Relaxed structures from a DFT study of Mo at the Σ27 (115)[1-10] symmetric tilt grain boundary in fcc Cu

They can include metastable forms and reference structures, such as a clean host or a free molecule. Learned potentials proposed many of the starting structures, and made any amorphous part.

A bicrystal and its third vector (Cu215Mo, net moment 1.4 μB), relaxed in r2SCAN:
216
Lattice="7.5851 0 0 0 13.1378 0.0021 -0.0001 0.004 25.0216" pbc="T T T"
Cu 2.519 7.578 0.283
Cu 5.046 7.578 0.283
Cu 7.575 7.577 0.287
Cu 1.254 2.955 0.716
Cu 3.783 2.955 0.715
Cu 6.311 2.955 0.716
Cu 1.256 5.516 1.01
Cu 3.782 5.515 1.013
Cu 6.309 5.516 1.01
Cu 2.516 10.701 0.959
Cu 5.049 10.701 0.959
Cu 7.575 10.699 0.964
Cu 1.254 12.782 1.395
Cu 3.783 12.784 1.397
Cu 6.311 12.782 1.395
Cu 1.256 8.711 2.055
Cu 3.783 8.711 2.052
Cu 6.309 8.711 2.055
Cu 2.518 1.59 2.284
Cu 5.048 1.59 2.284
Cu 7.575 1.589 2.286
Cu 2.518 4.091 2.636
Cu 5.047 4.091 2.636
Cu 7.575 4.093 2.634
Cu 2.519 6.68 3.022
Cu 5.046 6.681 3.022
Cu 7.575 6.678 3.017
Cu 1.253 10.967 3.095
Cu 3.783 10.965 3.082
Cu 6.312 10.967 3.095
Cu 1.254 0.127 3.819
Cu 3.783 0.124 3.815
Cu 6.312 0.127 3.819
Cu 1.254 2.539 4.237
Cu 3.783 2.536 4.231
Cu 6.311 2.539 4.237
Cu 2.523 9.146 4.199
Cu 5.042 9.146 4.199
Cu 7.575 9.137 4.193
Cu 1.255 4.977 4.608
Cu 3.782 4.977 4.608
Cu 6.31 4.977 4.608
Cu 2.523 11.615 5.161
Cu 5.042 11.615 5.161
Cu 7.575 11.616 5.168
Cu 1.257 7.336 5.257
Cu 3.783 7.336 5.262
Cu 6.308 7.336 5.257
Cu 2.52 0.894 5.815
Cu 5.045 0.894 5.815
Cu 7.575 0.893 5.817
Cu 2.521 3.283 6.24
Cu 5.044 3.283 6.24
Cu 7.575 3.281 6.24
Cu 1.255 9.857 6.27
Cu 3.783 9.867 6.288
Cu 6.31 9.857 6.27
Cu 2.52 5.666 6.68
Cu 5.045 5.666 6.68
Cu 7.575 5.666 6.675
Cu 1.262 12.357 7.247
Cu 6.303 12.357 7.248
Cu 2.517 8.087 7.348
Cu 5.048 8.087 7.348
Cu 7.575 8.079 7.343
Cu 3.783 12.354 7.252
Cu 1.261 1.595 7.879
Cu 3.783 1.573 7.888
Cu 6.305 1.595 7.879
Cu 1.254 4.026 8.247
Cu 6.311 4.026 8.247
Cu 3.783 4.007 8.253
Cu 7.575 10.543 8.355
Cu 2.515 10.567 8.371
Cu 5.051 10.567 8.371
Cu 1.255 6.431 8.68
Cu 3.782 6.428 8.679
Cu 6.31 6.431 8.68
Cu 1.254 8.704 9.44
Cu 3.783 8.715 9.438
Cu 6.311 8.704 9.44
Cu 2.548 13.003 9.525
Cu 5.018 13.003 9.525
Mo 7.576 13.009 9.537
Cu 2.515 2.464 9.86
Cu 5.05 2.464 9.86
Cu 7.575 2.511 9.867
Cu 2.518 4.957 10.196
Cu 5.047 4.957 10.196
Cu 7.575 4.983 10.203
Cu 1.261 10.913 10.541
Cu 3.783 10.945 10.525
Cu 6.305 10.913 10.541
Cu 1.261 6.88 11.125
Cu 3.782 6.869 11.119
Cu 6.304 6.88 11.125
Cu 3.783 1.105 11.521
Cu 1.26 1.133 11.551
Cu 6.306 1.133 11.55
Cu 2.525 8.935 11.592
Cu 5.04 8.935 11.592
Cu 7.575 8.931 11.592
Cu 1.253 3.647 11.791
Cu 3.783 3.625 11.779
Cu 6.312 3.647 11.791
Cu 2.513 12.188 12.224
Cu 5.052 12.188 12.224
Cu 7.575 12.188 12.236
Cu 2.522 5.565 12.818
Cu 5.043 5.565 12.818
Cu 7.575 5.573 12.819
Cu 1.253 10.202 13.22
Cu 3.782 10.22 13.21
Cu 6.312 10.202 13.22
Cu 2.52 2.493 13.503
Cu 5.045 2.493 13.503
Cu 7.575 2.494 13.505
Cu 1.255 7.631 13.538
Cu 3.783 7.629 13.537
Cu 6.31 7.631 13.538
Cu 1.253 0.396 13.924
Cu 3.783 0.395 13.907
Cu 6.312 0.396 13.923
Cu 1.255 4.464 14.602
Cu 3.783 4.466 14.609
Cu 6.311 4.464 14.602
Cu 2.517 11.578 14.785
Cu 5.048 11.578 14.785
Cu 7.575 11.573 14.792
Cu 2.522 9.077 15.144
Cu 5.043 9.077 15.144
Cu 7.575 9.072 15.148
Cu 7.575 6.495 15.549
Cu 1.255 2.195 15.627
Cu 3.783 2.195 15.632
Cu 6.31 2.195 15.627
Cu 2.516 6.497 15.551
Cu 5.049 6.497 15.551
Cu 1.254 13.03 16.336
Cu 3.782 13.032 16.333
Cu 6.31 13.03 16.336
Cu 2.516 4.016 16.733
Cu 5.049 4.016 16.733
Cu 7.575 4.018 16.729
Cu 1.255 10.623 16.75
Cu 3.783 10.627 16.744
Cu 6.31 10.623 16.75
Cu 1.255 8.195 17.128
Cu 3.783 8.194 17.128
Cu 6.31 8.195 17.128
Cu 2.517 1.53 17.699
Cu 5.047 1.53 17.699
Cu 7.575 1.53 17.697
Cu 1.253 5.834 17.774
Cu 3.783 5.832 17.77
Cu 6.312 5.834 17.774
Cu 2.517 12.26 18.338
Cu 5.047 12.26 18.338
Cu 7.575 12.261 18.338
Cu 1.252 3.293 18.794
Cu 3.782 3.293 18.792
Cu 6.312 3.293 18.794
Cu 2.521 9.879 18.763
Cu 5.044 9.879 18.763
Cu 7.575 9.879 18.763
Cu 2.519 7.496 19.197
Cu 5.046 7.496 19.197
Cu 7.575 7.496 19.198
Cu 1.253 0.785 19.783
Cu 3.782 0.785 19.779
Cu 6.311 0.785 19.783
Cu 2.518 5.076 19.85
Cu 5.047 5.076 19.85
Cu 7.575 5.075 19.852
Cu 1.254 11.566 20.407
Cu 3.782 11.568 20.407
Cu 6.311 11.566 20.407
Cu 1.256 9.133 20.772
Cu 3.783 9.133 20.776
Cu 6.31 9.133 20.772
Cu 2.518 2.585 20.86
Cu 5.047 2.585 20.86
Cu 7.575 2.585 20.864
Cu 1.254 6.719 21.196
Cu 3.783 6.721 21.195
Cu 6.311 6.719 21.196
Cu 1.255 4.426 21.933
Cu 3.782 4.426 21.93
Cu 6.31 4.426 21.933
Cu 2.517 0.13 22.021
Cu 5.048 0.13 22.021
Cu 7.575 0.132 22.022
Cu 2.518 10.681 22.378
Cu 5.047 10.681 22.378
Cu 7.575 10.677 22.376
Cu 2.519 8.181 22.724
Cu 5.046 8.181 22.724
Cu 7.575 8.18 22.72
Cu 1.255 2.175 23.001
Cu 3.782 2.174 22.997
Cu 6.31 2.175 23.001
Cu 1.253 6.248 23.627
Cu 3.782 6.246 23.626
Cu 6.312 6.248 23.627
Cu 1.253 12.08 24.016
Cu 3.782 12.081 24.02
Cu 6.312 12.08 24.016
Cu 2.518 4.171 24.068
Cu 5.046 4.171 24.068
Cu 7.575 4.174 24.072
Cu 1.252 9.533 24.293
Cu 3.782 9.536 24.294
Cu 6.313 9.533 24.293
Cu 2.519 1 24.741
Cu 5.046 1 24.741
Cu 7.575 1.001 24.743

A bicrystal and its third vector (Cu71Mo), relaxed in r2SCAN:
72
Lattice="2.5284 0 0.0001 0 13.1378 0.0081 0.0008 0.0153 25.071" pbc="T T T"
Cu 2.527 7.578 0.262
Cu 1.262 2.959 0.71
Cu 2.527 10.703 0.939
Cu 1.263 5.519 1.007
Cu 1.263 12.783 1.392
Cu 1.263 8.706 2.03
Cu 2.526 1.592 2.279
Cu 2.527 4.091 2.633
Cu 2.527 6.683 3.019
Cu 1.262 10.958 3.068
Cu 1.262 0.12 3.809
Cu 1.262 2.534 4.228
Cu 2.527 9.132 4.175
Cu 1.263 4.981 4.601
Cu 2.526 11.598 5.137
Cu 1.263 7.34 5.266
Cu 2.526 0.883 5.804
Cu 2.526 3.282 6.223
Cu 1.263 9.844 6.262
Cu 2.527 5.668 6.673
Cu 1.262 12.32 7.22
Cu 2.527 8.084 7.368
Cu 1.262 1.597 7.858
Cu 1.263 4.022 8.231
Cu 2.527 10.511 8.38
Cu 1.263 6.42 8.682
Cu 1.264 8.669 9.487
Mo 2.526 12.986 9.561
Cu 2.527 2.508 9.864
Cu 2.527 4.963 10.19
Cu 1.262 10.843 10.612
Cu 1.264 6.837 11.156
Cu 1.261 1.178 11.599
Cu 2.528 8.874 11.662
Cu 1.264 3.665 11.798
Cu 2.527 12.203 12.266
Cu 2.528 5.557 12.864
Cu 1.264 10.205 13.25
Cu 2.528 2.552 13.547
Cu 1.264 7.611 13.598
Cu 1.264 0.435 13.955
Cu 1.264 4.509 14.681
Cu 2.528 11.597 14.808
Cu 0 9.093 15.184
Cu 0 6.527 15.625
Cu 1.264 2.224 15.67
Cu 1.264 13.052 16.364
Cu 2.528 4.031 16.796
Cu 1.264 10.65 16.778
Cu 1.265 8.224 17.177
Cu 2.529 1.549 17.734
Cu 1.264 5.856 17.825
Cu 0 12.282 18.369
Cu 2.529 9.903 18.798
Cu 1.264 3.302 18.851
Cu 0 7.519 19.241
Cu 1.264 0.805 19.817
Cu 0 5.093 19.895
Cu 1.265 11.588 20.439
Cu 1.265 9.155 20.81
Cu 2.529 2.597 20.914
Cu 1.264 6.74 21.234
Cu 1.265 4.445 21.973
Cu 2.529 0.15 22.057
Cu 2.529 10.704 22.411
Cu 0 8.204 22.756
Cu 1.264 2.193 23.049
Cu 1.265 6.268 23.661
Cu 2.528 4.194 24.112
Cu 1.265 12.104 24.057
Cu 1.264 9.557 24.326
Cu 2.528 1.024 24.792
